crystal & symmetry & system & theory & result \\
\hline
NiCuAl3 & P3m1 & Fe substituting for Ni, 25% Fe & r²SCAN & a-axis length 4.061 Å; lattice constant c 4.896 Å; avg. dopant–NN distance (11 neighbors) 2.522 Å; relative change in volume per atom 0.110 % \\
GaIn$_{2}$P$_{3}$ & P2$_{1}$ & - & r²SCAN & a-axis length 4.049 Å; lattice parameter b 6.672 Å; lattice constant c 10.77 Å \\